Compound & System & Functional & Remark & Enthalpy at 298 K relative to the separated reactants [kJ/mol] \\
\hline
reactant complex of the gas-phase reaction Ru(cyclo[CHCHCHCHN])(EtCp) + Si(OH)4 → Ru(OSi(OH)3)(EtCp) + cyclo[CHCHCHCHNH] & singlet; second reactant: a molecular model of a silanol, in a model with no Si-H; surface modeled: silica & PBE0-D3(BJ)//ωB97X-D3(BJ) & not checked against measurements & -52.2 \\
the product complex of the gas-phase ligand exchange TiF4 + AlH3 → TiHF3 + AlH2F & singlet & r2SCAN-D4//ωB97X-D3(BJ) & not checked against measurements & -98.1 \\
complex formed by TaCl$_5$ and SiH$_3$N(CH$_3$)$_2$ in the gas phase before they exchange ligands to produce Ta(N(CH$_3$)$_2$)Cl$_4$ and SiH$_3$Cl & singlet & ωB97M-V//ωB97X-D3(BJ) & not checked against measurements & -88.2 \\
reactant complex of the gas-phase abstraction Ru(PhEt)(chd) + H → Ru(cyclo[C(CHCH3)CHCHCHCHCH])(chd) + H2 & doublet; PhEt: ethylbenzene, chd: 1,3-cyclohexadiene & ωB97M-V//ωB97X-D3(BJ) & not checked against measurements & -71.4 \\
reactant complex (RC) of the protolysis BCl$_3$(g) + H$_2$O$_2$(g) → BCl$_2$OOH(g) + HCl(g) & singlet & PBE0-D3(BJ)//ωB97X-D3(BJ) & not checked against measurements & -30.5 \\
reactant complex of the gas-phase ligand exchange Si(CH3)3(N(CH3)2) + AlH3 → SiH(CH3)2(N(CH3)2) + AlH2(CH3) & singlet & r2SCAN-D4//ωB97X-D3(BJ) & not checked against measurements & -128.0 \\
the product complex of the gas-phase reaction Si(OCH3)3(CH2CH2CH3) + Si(O)(OSiH3)3 → Si(OCH3)3(CH2CHCH3) + Si(OH)(OSiH3)3 & doublet; second reactant: a molecular model of a non-bridging oxygen, which is an Si-O radical; surface modeled: silica & r2SCAN-D4//ωB97X-D3(BJ) & not checked against measurements & -166.6 \\
reactant complex of the gas-phase abstraction Co(tmeda)Cl2 + H → Co(CH3N(CH2)CH2CH2N(CH3)CH3)Cl2 + H2 & triplet; tmeda: tetramethylethylenediamine & PBE0-D3(BJ)//ωB97X-D3(BJ) & not checked against measurements & -82.1 \\
reactant complex of the gas-phase reaction Ru(EtCp)(dmpd) + Si(OH)4 → Ru(OSi(OH)3)(dmpd) + EtCpH & singlet; second reactant: a molecular model of a silanol, in a model with no Si-H; surface modeled: silica; EtCpH: 1-ethylcyclopentadiene, dmpd: 2,4-dimethylpentadienyl & PBE0-D3(BJ)//ωB97X-D3(BJ) & not checked against measurements & -37.8 \\
the reactant complex of the gas-phase protolysis MoO2Cl2 + (CH3)3CNH2 → MoO2((CH3)3CNH)Cl + HCl & singlet & PW6B95-D3(BJ)//ωB97X-D3(BJ) & not checked against measurements & -81.2 \\
reactant complex of the gas-phase reaction Mo(MeCp)(CO)(NO) + Si(NH2)4 → MoH(NHSi(NH2)3)(MeCp)(CO)(NO) & singlet; second reactant: a molecular model of an amino group; surface modeled: silicon nitride & ωB97M-V//ωB97X-D3(BJ) & not checked against measurements & -156.8 \\
the product complex of the gas-phase reaction Hf(CH3O)3Cp + Si(OH)2(OSiH3)2 → Hf(OSi(OH)(OSiH3)2)(CH3O)2Cp + CH3OH & singlet; second reactant: a molecular model of a geminal silanol; surface modeled: silica & r2SCAN-D4//ωB97X-D3(BJ) & not checked against measurements & -79.3 \\
product complex of the gas-phase protolysis IrF6 + HN(CH3)2 → Ir(N(CH3)2)F5 + HF & quartet & PBE0-D3(BJ)//ωB97X-D3(BJ) & not checked against measurements; strong spin-orbit coupling is left out & -184.5 \\
the reactant complex of the gas-phase reaction Si(CH3)2(N(CH3)2)2 + Si(OH)(OSiH3)3 → Si(OH)(CH3)2(N(CH3)2) + Si(OSiH3)3(N(CH3)2) & singlet; second reactant: a molecular model of a lone silanol; surface modeled: silica & PW6B95-D3(BJ)//ωB97X-D3(BJ) & not checked against measurements & -48.7 \\
reactant complex of the gas-phase ligand exchange SiH(N(CH3)2)3 + Al(CH3)3 → Si(CH3)(N(CH3)2)3 + AlH(CH3)2 & singlet & PBE0-D3(BJ)//ωB97X-D3(BJ) & not checked against measurements & -78.3 \\
the reactant complex of the gas-phase protolysis AlF3 + HCOOH → Al(HCOO)F2 + HF & singlet & ωB97M-V//ωB97X-D3(BJ) & not checked against measurements & -160.5 \\
intermediate complex in the ligand exchange MoCl$_4$ + Al(CH$_3$)$_3$ → Mo(CH$_3$)Cl$_3$ + Al(CH$_3$)$_2$Cl in the gas phase & triplet, with both the old and the new bonds & r2SCAN-D4//ωB97X-D3(BJ) (ωB97X-V for some structures) & not checked against measurements & -82.6 \\
the reactant complex of the gas-phase protolysis ZrCl4 + H2O2 → Zr(OOH)Cl3 + HCl & singlet & ωB97M-V//ωB97X-D3(BJ) & not checked against measurements & -60.1 \\
intermediate of the gas-phase protolysis Ru(EtCp)(dmpd) + HI → Ru(EtCp)I + Hdmpd & singlet, whose only reacting bonds are the old Ru-C and the new H-C; Hdmpd: 2,4-dimethyl-1,3-pentadiene, dmpd: 2,4-dimethylpentadienyl & PW6B95-D3(BJ)//ωB97X-D3(BJ) & not checked against measurements & -10.5 \\
intermediate complex in the ligand exchange InCl$_3$ + BH$_3$ → InHCl$_2$ + BH$_2$Cl in the gas phase & singlet, with both the old and the new bonds & r2SCAN-D4//ωB97X-D3(BJ) & not checked against measurements & -77.1 \\
post-reactive complex for ScBr3 + AlCl3 → ScBr2Cl + AlBrCl2 (ligand exchange, gas phase) & spin multiplicity 1 & PW6B95-D3(BJ)//ωB97X-D3(BJ) & not checked against measurements & -160.2 \\
reactant complex of the gas-phase reaction Ru(tmm)(CO)2 + HOSiH2OSiH2OH → RuH(OSiH2OSiH2OH)(tmm)(CO)2 & singlet; second reactant: a molecular model of a pair of neighbouring silanols; surface modeled: silica; tmm: trimethylenemethane & PBE0-D3(BJ)//ωB97X-D3(BJ) & not checked against measurements & -129.5 \\
post-reactive complex for NbBr$_5$ + AlH(CH$_3$)$_2$ → NbHBr$_4$ + Al(CH$_3$)$_2$Br (ligand exchange, gas phase) & singlet & r2SCAN-D4//ωB97X-D3(BJ) & not checked against measurements & -127.1 \\
prereaction complex for the ligand exchange Ga(CH$_3$)$_3$(g) + Al(CH$_3$)$_2$Cl(g) → Ga(CH$_3$)$_2$Cl(g) + Al(CH$_3$)$_3$(g) & singlet & r2SCAN-D4//ωB97X-D3(BJ) & not checked against measurements & -71.2 \\
entrance-channel complex of the protolysis AlF$_3$(g) + CH$_3$CH(CH$_3$)OH(g) → Al(CH$_3$CH(CH$_3$)O)F$_2$(g) + HF(g) & singlet & PW6B95-D3(BJ)//ωB97X-D3(BJ) & not checked against measurements & -153.8 \\
complex formed between PtCl2(CO)2 and SiH3 prior to the gas-phase abstraction yielding PtCl(CO)2 and SiH3Cl & spin multiplicity 2 & ωB97M-V//ωB97X-D3(BJ) & not checked against measurements; strong spin-orbit coupling is left out & -76.8 \\
reactant complex of the gas-phase reaction Al(CH3CH(CH3)O)(CH3)2 + Si(OH)2(OSiH3)2 → Al(OSi(OH)(OSiH3)2)(CH3)2 + CH3CH(CH3)OH & singlet; second reactant: a molecular model of a geminal silanol; surface modeled: silica & ωB97M-V//ωB97X-D3(BJ) & not checked against measurements & -107.0 \\
reactant complex of the gas-phase oxygen transfer MoCl4 + N2O → MoOCl4 + N2 & triplet & PW6B95-D3(BJ)//ωB97X-D3(BJ) & not checked against measurements & -13.3 \\
intermediate of the gas-phase ligand exchange Mo(CH2CHCH2)Cp(CO)2 + BH3 → MoHCp(CO)2 + BH2CH2CHCH2 & singlet, with both the old and the new bonds & r2SCAN-D4//ωB97X-D3(BJ) & not checked against measurements & -59.7 \\
product complex of the gas-phase reaction Si(CH3)3(NHSi(CH3)3) + HOSiH2OSiH2OH → Si(CH3)3(OSiH2OSiH2OH) + Si(CH3)3(NH2) & singlet; path: proton relay through the neighboring OH; second reactant: a molecular model of a pair of neighbouring silanols; surface modeled: silica & PBE0-D3(BJ)//ωB97X-D3(BJ) & not checked against measurements & -106.2 \\
the product complex of the gas-phase reaction HfCpCl3 + Si(CH3)(OSiH3)3 → Hf(CH3)Cl3 + Si(OSiH3)3(cyclo[CHCHCHCHCH]) & singlet; second reactant: a molecular model of a methyl; surface modeled: a low-k organosilicate & PBE0-D3(BJ)//ωB97X-D3(BJ) & not checked against measurements & 134.8 \\
reactant complex of the gas-phase ligand exchange Rh(MeCp)(chd) + AlH3 → RhH(chd) + AlH2(MeCp) & singlet; chd: 1,3-cyclohexadiene & r2SCAN-D4//ωB97X-D3(BJ) & not checked against measurements & -51.4 \\